Simulation summary

HSE06 run on Sc2Si3Ge3 (space group C2/m) finished: DOS within ~0.4 eV of EF = 0.292 states/eV per atom
rev-vdW-DF2 run on rhombohedral CaGe2P2 (space group R-3m), Sb_Ge center, 1/14 substitution finished: DOS within ~0.4 eV of EF = 0.188 states/eV per atom
PBEsol run on tetragonal Hf2Ge (hafnium germanide) (space group I4/mcm), Ta_Hf center, 1/16 substitution finished: DOS within ~0.4 eV of EF = 0.423 states/eV per atom
GFN1-xTB (tight binding) run on AgCu2I4 (space group I-4), neutral Ag vacancy, 35-atom cell finished: DOS within ~0.4 eV of EF = 1.511 states/eV per atom
r²SCAN run on monoclinic Y6Pd3In23Sn intermetallic (space group P2/m) finished: DOS within ~0.4 eV of EF = 0.354 states/eV per atom
r²SCAN run on hexagonal CrCo7 intermetallic (space group P-6m2), V_Co[0] center (site 3 of 3), 24-atom simulation cell finished: DOS within ~0.4 eV of EF = 0.948 states/eV per atom, spin polarization near the Fermi level = -35.84 %, total magnetic moment per cell = 44.95 μ_B, largest local magnetic moment (spin contribution) = 2.959 μ_B
vdW-DF2 run on Zr2Pt3Se10 (space group P-3m1) finished: DOS within ~0.4 eV of EF = 0.164 states/eV per atom
HSE06 run on hexagonal Mg2RhSi (magnesium rhodium silicide) (space group P63/mmc), V_Rh[0] center, 32-atom simulation cell finished: DOS within ~0.4 eV of EF = 0.180 states/eV per atom
r2SCAN+rVV10 run on trigonal W2Mo5CrN8 (tungsten molybdenum chromium nitride) (space group P3m1) finished: DOS within ~0.4 eV of EF = 0.443 states/eV per atom
r2SCAN+D3(BJ)-ATM+SOC run on hexagonal Ta4C2SbAs (space group P-6m2), Al_As center, 1/4 substitution finished: DOS within ~0.4 eV of EF = 0.371 states/eV per atom
PBEsol run on V2Mo (space group Fd-3m) finished: DOS within ~0.4 eV of EF = 0.841 states/eV per atom
r²SCAN run on cubic RuCoGaSi (ruthenium cobalt gallium silicide) (space group F-43m), V_Co[0] center, 32-atom simulation cell finished: DOS within ~0.4 eV of EF = 0.337 states/eV per atom